First-principles data

Compound  Symmetry  Theory  ν of the strongest IR band [cm-1]  Absolute infrared intensity of the most intense band [km/mol]  Combined IR intensity of all vibrational modes [km/mol]  Frequency of the highest polar LO mode [cm-1]  experimental value
SrB4S7  Pmn21  r2SCAN meta-GGA  661  837  4812  783  -
Er2SiO4S  Cmce, No. 64  r2SCAN meta-GGA  903  919  5661  1034  -
51R-carborundum  R3m, No. 160  r2SCAN meta-GGA  801  1613  2592  978  SiC (3C, F-43m): zone-centre LO phonon = 972.9 cm⁻¹ (strain-free, Raman scattering)
holmium oxide chloride  P4/nmm, No. 129  r2SCAN meta-GGA  377  1050  1624  587  -
InAg5F8  C2/m, No. 12  r2SCAN meta-GGA  201  378  2386  458  -
Mg3ZnS4  P-43m  r2SCAN meta-GGA  341  1201  2859  423  -
GaZn2AsO6  C2/c, No. 15  r2SCAN meta-GGA  535  1073  6376  781  -
Zn7MgO8  P3m1, No. 156  r2SCAN meta-GGA  405  4322  8026  604  -